compound & space group & theory & result \\
\hline
Pt$_{2}$Ba$_{6}$PI$_{3}$ & C2/m & r²SCAN+rVV10 & electrons per atom (filled shells, Ba 5p) 6.0; band centre from the Fermi level (filled shells, Ba 5p) -14.41 eV; electrons per atom (filled shells, Pt 5d) 9.5; band centre from the Fermi level (filled shells, Pt 5d) -3.17 eV; electrons per atom (filled shells, P 3p) 5.0; band centre from the Fermi level (filled shells, P 3p) -2.05 eV \\
Tl$_{4}$PoO & P2$_{1}$/m & r²SCAN+rVV10 & electrons per atom (filled shells, Tl 6s) 1.7; band centre from the Fermi level (filled shells, Tl 6s) -5.03 eV; electrons per atom (filled shells, Tl 6p) 1.0; band centre from the Fermi level (filled shells, Tl 6p) -2.90 eV; electrons per atom (filled shells, Po 6p) 4.2; band centre from the Fermi level (filled shells, Po 6p) -1.69 eV \\
In$_{3}$IrSc$_{8}$ & P6$_{3}$mc & r²SCAN & electrons per atom (filled shells, In 5p) 2.9; band centre from the Fermi level (filled shells, In 5p) -1.93 eV \\
CaCu & R-3m & r²SCAN+rVV10 & electrons per atom (filled shells, Cu 3d) 9.9; band centre from the Fermi level (filled shells, Cu 3d) -3.20 eV \\
Pu$_{2}$BiNa$_{3}$S$_{6}$ & C2/m & r²SCAN & electrons per atom (filled shells, S 3p) 4.8; band centre from the valence band top (filled shells, S 3p) -2.83 eV \\
Ga$_{2}$CoSe$_{4}$ & I$\bar{4}$ & r²SCAN & electrons per atom (filled shells, Co 3d) 7.4; band centre from the valence band top (filled shells, Co 3d) -2.28 eV; electrons per atom (filled shells, Ga 4s) 1.0; band centre from the valence band top (filled shells, Ga 4s) -7.11 eV; electrons per atom (filled shells, Ga 4p) 1.7; electrons per atom (filled shells, Se 4p) 4.5 \\
CaCr2O4 & Pnma & r²SCAN+U & electrons per atom (filled shells, Cr 3d) 4.1; band centre from the valence band top (filled shells, Cr 3d) -2.24 eV; electrons per atom (filled shells, O 2p) 5.1; band centre from the valence band top (filled shells, O 2p) -3.45 eV \\
Cu$_{2}$AgBaF$_{8}$ & I$\bar{4}$ & r²SCAN+U & electrons per atom (filled shells, Ag 4d) 9.6; band centre from the Fermi level (filled shells, Ag 4d) -1.78 eV; electrons per atom (filled shells, Ba 5p) 6.0; band centre from the Fermi level (filled shells, Ba 5p) -10.42 eV; electrons per atom (filled shells, Cu 3d) 9.1; band centre from the Fermi level (filled shells, Cu 3d) -3.61 eV \\